DFT results

| crystal | symmetry | case | theory | remark | E_form [eV] |
|---|---|---|---|---|---|
| Sb3AsS6 | - | neutral As_Sb (3-fold site) in a sheet, 40-atom simulation cell, with respect to the elemental phases | MS-B86bl | doubtful: it includes the strain energy of another functional's geometry | 0.22 |
| LaMnAl3 | Pm-3m, #221 | neutral N_i, 40-atom simulation cell, with respect to the elemental phases | PET-OMat-S (machine-learned potential) | - | -0.68 |